Calculated properties

TlGe2PTe4 [R3m], (11-20) surface; DFT (r2SCAN); surface energy per unit area 0.27 J m⁻²
KBaBiUO7 [Ama2], (110) surface; DFT (r2SCAN); surface energy per unit area 0.59 J m⁻²
Nb4As3Se [P-6m2], (30-31) surface; DFT (r2SCAN); surface energy per unit area 1.78 J m⁻²
Pd5Au2O8(100) surface [Immm, orthorhombic]; DFT (r2SCAN); surface energy per unit area 0.13 J m⁻²
WAlB(170) surface [Cmcm, orthorhombic]; DFT (r2SCAN); surface energy per unit area 2.17 J m⁻²
chalcopyrite AgAlTe2(211) surface; r²SCAN+rVV10; surface energy per unit area 0.54 J m⁻²
Ga3OCl5(121) surface [P-1, triclinic]; r²SCAN+rVV10; surface energy per unit area 0.14 J m⁻²
As2O2S(010) surface [P1, triclinic]; r²SCAN+rVV10; surface energy per unit area 0.10 J m⁻²
GeSe2(11-23) surface [R-3m, rhombohedral]; r²SCAN+rVV10; surface energy per unit area 0.23 J m⁻²
NaSc2S3(01-13) surface [P-3m1, trigonal]; r²SCAN+rVV10; surface energy per unit area 0.74 J m⁻²
Mg5HgSi [P4/mmm], (100) surface; DFT (r2SCAN); surface energy per unit area 0.74 J m⁻²
Ti5HgB8(0001) surface [P-6m2, hexagonal]; DFT (r2SCAN); surface energy per unit area 1.82 J m⁻²
Lu7BiMo4O24 [P1], (-211) surface; r²SCAN+U; surface energy per unit area 0.91 J m⁻²
scheelite-type PbMoO4(001) surface; DFT (r2SCAN); surface energy per unit area 0.32 J m⁻²
Zn3TeS2(010) surface [Cmc2_1, orthorhombic]; r²SCAN+rVV10; surface energy per unit area 0.52 J m⁻²
TiW3(10-10) surface [R-3m, rhombohedral]; DFT (r2SCAN); surface energy per unit area 3.35 J m⁻²
CdO(100) surface [Fm-3m, cubic]; DFT (r2SCAN); surface energy per unit area 0.77 J m⁻² [expt.: CdO (Fm-3m): mean surface energy 0.5 J/m² (rough surface enthalpy from heat of dissolution of powder, heat of solution calorimetry)]
Fe7Ga5Al19(001) surface [Pm, monoclinic], no spin; DFT (r2SCAN) (remark: may be polar); surface energy per unit area 1.52 J m⁻²
Li2ZnSnTe4(114) surface [I-4, tetragonal]; r²SCAN+rVV10 (remark: perhaps lowered by a distortion); surface energy per unit area 0.48 J m⁻²
TbIn3F6(10-11) surface [R3, rhombohedral]; DFT (r2SCAN) (remark: perhaps lowered by a distortion); surface energy per unit area 0.05 J m⁻²
CaCoO3(100) surface [Pnma, orthorhombic]; DFT (r2SCAN); surface energy per unit area 0.77 J m⁻²
NaAu(331) surface [Fm-3m, cubic]; DFT (r2SCAN); surface energy per unit area 0.05 J m⁻²
BaSrPH(102) surface [P2_1/c, monoclinic]; r²SCAN+rVV10; surface energy per unit area 0.61 J m⁻²
CsRbMgCd2Te4(321) surface [Ima2, orthorhombic]; r²SCAN+rVV10; surface energy per unit area 0.33 J m⁻²